First-principles data

r²SCAN+rVV10 run on 2H-TaTe2 [P63/mmc], no spin finished: density = 8.92 g/cm³, states at Fermi level = 0.92 per eV per atom [measured: TaTe2 (monoclinic, C2/m): density = 9.16 g/cm³]
r²SCAN run on MoB2 (molybdenum diboride) [P6_3/mmc] finished: density = 6.84 g/cm³, energy above competing phases = 105 meV/atom, cohesive energy = 6.35 eV/atom, states at Fermi level = 0.17 per eV per atom [measured: MoB2 (hexagonal, P6/mmm): density = 7.8 g/cm³, cohesive energy = 6.55 eV per atom (atomization energy from thermochemical data at 298 K)]
r²SCAN run on CoF6Rh [R-3], no spin finished: density = 5.32 g/cm³, cohesive energy = 3.89 eV/atom
r²SCAN run on Ir3LaMgSi [P-6m2] finished: density = 12.12 g/cm³, energy above competing phases = 158 meV/atom, cohesive energy = 5.96 eV/atom, states at Fermi level = 0.61 per eV per atom